When Cu on Li's site in β-Li3PO4 (Pmn21) (site 2a at 0 0.16 0) is calculated with r2SCAN with HSE06 band edges (remark: further charges may be stable), the transition level above valence band (+2/+1) is 0.17 eV.
When the 193Ir Mössbauer spectrum of Fe6CoIr (Cmmm) is calculated with r²SCAN, the quadrupole splitting (Ir) is 0.73 mm/s, the field gradient Vzz (Ir) is 4.45 ×10²¹ V/m² and the field gradient's asymmetry (Ir) is 0.60.
We ran r²SCAN on La2AuAl6Ge4 (R-3m) and found that its field gradient Vzz (Au) is 5.98 ×10²¹ V/m², its field gradient's asymmetry (Au) is 0.00, its quadrupole coupling size (Au) is 79.1 MHz and its highest NQR line (Au) is 39.6 MHz.
We ran r²SCAN on amorphous zirconium-platinum-nickel-phosphorus (57 at.% Zr, 13 at.% Pt, 12 at.% Ni and 18 at.% P) (remark: a learned potential made the glass; the density missed its lab check) and found that its mean coordination by solid-angle shells is 11.620 and its mean bond length by solid-angle shells is 2.974 Å.
We ran r2SCAN with HSE06 band edges on Re on Ta's site in B-Ta2O5 (C2/c) (in the growth that favours it most) and found that its formation energy with Fermi level at valence band top (charge +2) is -4.54 eV, its formation energy with Fermi level at valence band top (charge +1) is -1.96 eV, its formation energy with Fermi level at valence band top (charge 0) is 0.97 eV, its formation energy with Fermi level at valence band top (charge -1) is 4.11 eV, its formation energy with Fermi level at valence band top (charge -2) is 8.36 eV and its formation energy with Fermi level at valence band top (charge -3) is 12.79 eV.
When rhombohedral Cr2O3(0001) grown on rhombohedral Bi2Te3(0001) is calculated with r2SCAN+rVV10 with HSE06 band edges, the valence offset (film less substrate) is -1.23 eV and the conduction offset (film less substrate) is 3.22 eV.
We ran r²SCAN on VRu2Ir (Ama2) and found that its field gradient Vzz (Ir) is -2.27 ×10²¹ V/m² and its field gradient's asymmetry (Ir) is 0.80.
When the (100) facet of CaBi2O6 (P4_2/mnm) (O termination above 2 O and CaBi2) is calculated with r²SCAN, the work function is 4.61 eV.